1. wz-Al0.75Sc0.25N with a cation-site La concentration of 12.5%, stress-free, one quasi-random Al30Sc12La6N48 cell, single domain: r2SCAN+rVV10 clamped-ion contribution to the piezoelectric constant e33 -0.61 C/m2, ion-relaxation contribution to e33 2.81 C/m2, elastic stiffness coefficient C33, clamped-ion contribution 347 GPa
2. one extra K atom in carbon-doped silicon oxide (SiCOH) with a 1:3 methyl-to-Si ratio, charge +1, mean over cells: DD-PBE0 on r2SCAN geometries (remark: not checked against measurements; the glass is a bond-switching model) overall barrier to travel 10 Å from the most stable position 0.50 eV
3. gaseous HfI(NMe2), name: (dimethylamido)iodohafnium: B2GP-PLYP-D3(BJ)//ωB97X-D3(BJ) S–T gap E_triplet − E_singlet (without ZPVE) 0.48 eV
4. Ni [Fm-3m], Co on Ni's site: DFT (PBEsol) (remark: the same calculation in RPBE missed its lab check) isotropic elastic dipole (positive for lattice expansion) 0.0 eV
5. cerium-doped Hf0.5Zr0.5O2 in the polar Pca2_1 phase, Ce on 6.25% of cation sites, (111) film at -2% biaxial strain, one quasi-random Hf15Zr15Ce2O64 cell, single domain, axis 1 the long one and 3 along the polarization as counted from fluorite: r2SCAN+rVV10 (remark: not checked against measurements) effective piezoelectric coefficient d33,f of a clamped film along the film normal -3.81 pm/V
6. Al [Fm-3m], (7 -1 1) surface, unreconstructed, vicinal to (100): r2SCAN+rVV10 on rescaled PBEsol geometries (remark: not checked against measurements) E_surf 1.30 J/m²
7. gas-phase dissociative electron attachment e⁻ + As(OEt)2 → As(OEt) + OEt⁻: ωB97M-V//ωB97X-D3(BJ) (remark: not checked against measurements) minimum energy thermochemically required for the reaction at 0 K 1.43 eV
8. vapor-phase ligand metathesis of TiI4 with AlH3 giving TiHI3 and AlH2I: collision-limit rate theory on CCSD(T)//ωB97X-D3(BJ) (remark: not checked against measurements; no saddle was found, and the real rate may be far lower; a second search found a slower path, over a saddle) log10 of an upper bound on the high-pressure-limit rate coefficient in cm³ molecule⁻¹ s⁻¹ at 100 °C -11.4, log10 of an upper bound on the high-pressure-limit rate coefficient in cm³ molecule⁻¹ s⁻¹ at 200 °C -10.5, log10 of an upper bound on the high-pressure-limit rate coefficient in cm³ molecule⁻¹ s⁻¹ at 300 °C -9.9, log10 of an upper bound on the high-pressure-limit rate coefficient in cm³ molecule⁻¹ s⁻¹ at 400 °C -9.6
9. methylated a-SiO2 representing SiOCH, with surface densities of 2.8 nm⁻² for Si-CH3 and 1.4 nm⁻² for OH, reaction pyrrole → NC4H4* + H* (by N-H scission, opening one of the surface's Si-O bonds), 1.45 nm² cell: r2SCAN+rVV10 (remark: one patch of a glass that a learned potential made; the slab may have a lower form) length of the H-O bond created by the reaction, measured in the product 0.96 Å, length of the N-Si bond created by the reaction, measured in the product 1.76 Å
10. wurtzite AlN [P63mc], Cd on Al's site, charge -1, no free-carrier scattering, 1e20 defects/cm³, averaged over directions: PBEsol (partly with r2SCAN force constants) + T-matrix and Boltzmann transport (remark: the same calculation in r2SCAN missed its lab check on dopants that give free carriers; the defect's scattering is probably a little low; from a small supercell, whose images affect the defect strongly) κ_L (300 K, boundary MFP 20 nm) 28.0 W/m-K, κ_L (300 K, boundary MFP 100 nm) 57.3 W/m-K, κ_L (300 K, boundary MFP 1000 nm) 86.2 W/m-K
11. gaseous VS⁻, triplet, anion of: vanadium monosulfide: ωB97X-D3(BJ) (remark: a ground state's spin is unsure) E_ZPE 0.031 eV, ω_e 500 1/cm
12. H-transfer step from adsorbed CH3CH(CH3)CH3 to the Ru(10-15) surface, CH3CH(CH3)CH3* → CH3C(CH3)CH3* + H*: rev-vdW-DF2 C–H distance in the transition state, breaking bond 1.44 Å, ν_imag of the transition state (magnitude, slab frozen) 673 1/cm, net adsorbate charge at the transition state from Bader analysis -0.02 e, ZPVE correction to the forward barrier height -0.17 eV
13. reaction Rh(C2H4)2(acac)(g) + 5/2 H2(g) → Rh(s) + 2 C2H4(g) + 2 CO(g) + 3 CH4(g), acac: acetylacetonate: CCSD(T) with measured sublimation enthalpies reaction enthalpy at 298 K -1.00 eV
14. reaction Ti(CH3NCH2)(N(CH3)2)Cl2* → Ti(N(CH3)2)Cl2* + CH3NCH2* on Si/Ti-terminated C54-TiSi2(131) (axes a < b < c): rev-vdW-DF2 (remark: this method puts whole depositions too far uphill) ΔE of reaction with adsorbates at infinite separation -0.75 eV
15. Si-I, complex formed by substitutional Zn and substitutional B, in its lowest form at each charge: HSE06 hybrid DFT relaxation volume (charge state -1, electron reservoir at the VBM) -7.6 Å³, Ω_rel for q = -1 with E_F at the conduction-band minimum -4.8 Å³, linear strain dependence of the formation energy under in-plane biaxial tension on (001), defect charge -1, Fermi level pinned at the valence band edge 59 meV/%, rate of change of the formation energy with uniaxial-stress tensile strain along [110], q = -1, Fermi energy at the valence band edge, lowest value over orientations 10 meV/%, maximum strain derivative of the defect formation energy over orientations, uniaxial tension along [110], charge state -1, Fermi level at the VBM 45 meV/%
16. a-TiO2 with a surface OH coverage of 4.1 per nm², reaction O-H* + Ru(EtCp)2 → O-Ru(EtCp)* + EtCpH (Ru(EtCp)2 = bis(ethylcyclopentadienyl)ruthenium) at a full inhibitor layer of aniline (bound by aniline + OH* → C6H6N* + H2O; 2.7 per nm²), 1.46 nm² cell, gas at 10 Pa: transition-state theory on optB88-vdW//r2SCAN+rVV10 (remark: not checked against measurements; one patch of a glass that a learned potential made; with estimated vibrations) log10 of the rate constant from the adsorbed state in s⁻¹ at 250 °C -10.8